Computed values

When trigonal KTa(AsO4)2 (P-3m1) is calculated with DFT-r2SCAN, the computed bandgap is 3.59 eV.